Calculated properties

PET-OMat-S+D3(BJ) (machine-learned potential) run on Bi4Sb2Te9 in No. 12 finished: lowest optical phonon at the zone centre (negative if imaginary) = 32.97 cm⁻¹
GGA-PBEsol run on Cd3SeS2 in No. 36, (110)-oriented surface, 18.8-Å-thick slab finished: electron affinity = 4.61 eV